DFT results

CH3CNHCH2 on the Ni/Si-terminated (111) surface of NiSi
functional: rev-vdW-DF2
net Bader charge of the adsorbate: -0.92 e
adsorbate-induced work function change, one adsorbate per 1.16 nm²: -1.16 eV
highest unscaled harmonic adsorbate frequency ω_max: 3381 cm^-1

CH3C on Cu(111)
functional: rev-vdW-DF2
net Bader charge of the adsorbate: -0.40 e
adsorbate-induced work function change, one adsorbate per 0.9 nm²: -0.39 eV
highest unscaled harmonic adsorbate frequency ω_max: 2969 cm^-1

NH3/Si0.5Ge0.5(100) adsorption system, clean p(2×2) substrate with buckled dimers, coverage 0.82 per nm², intact
functional: r2SCAN+rVV10
remark: one random arrangement of the alloy
net Bader charge of the adsorbate: 0.01 e
vacuum level shift ΔE_vac due to adsorption: -0.77 eV

LaCp3 adsorbed on hydroxylated α-Al2O3(0001), with 15.3 bridging OH per nm², coverage 0.73 per nm², intact
functional: r2SCAN+rVV10
net Bader charge of the adsorbate: 0.01 e
vacuum level shift ΔE_vac due to adsorption: 0.68 eV